Ba2CaWO6 (barium calcium tungsten oxide) [I4/m] / DFT-r2SCAN / E_form: -3.10 eV/atom
Rb2KAt3 [P-3m1] / DFT-r2SCAN / harmonic average of the effective mass of holes over crystal directions: 0.983 mₑ
MgPt2In [Pmm2] / DFT-HSE06 / E_form: -0.80 eV/atom
Ca3Mg2Al [P4/mmm] / PET-MAD-S 1.6 (machine-learned potential) / lowest Γ-point phonon frequency excluding acoustic modes (imaginary reported as negative): 99.15 1/cm